Calculated properties

1. Ta4Cr3RuN4 (I4mm): mBEEF enthalpy of formation -0.66 eV/atom